Computed values

Be3In (space group P-6m2), same cell size and shape as Be3Al by revPBE → electronic DOS in a window of about ±0.2 eV centered on the Fermi energy 0.251 states/eV per atom, ⟨vF⟩ 9.767 10⁵ m/s